Computed values

formula, symmetry, case, theory, remark, result
zinc-blende GeSi, F-43m, Sr on Si's site, DD-RSH-CAM, "not converged with the cell's size; a charge may not be stable; unreliable, as a larger cell changes the relaxation energy greatly", mean phonon energy of the q → q + 1 hole-capture transition with q = -1 21 meV
Ge, -, Se_Ge defect, HSE, "an unsure finite-size correction; a charge may not be stable; unreliable, as a larger cell changes the relaxation energy greatly; this method missed its lab check on levels", average vibrational quantum for electron capture by a centre of charge +2 24 meV
zinc-blende BP, F-43m, Sn_P defect, r2SCAN with HSE06 band edges, "unreliable, as a larger cell changes the relaxation energy greatly; this method missed its lab check on levels", average vibrational quantum for electron capture by a centre of charge 0 85 meV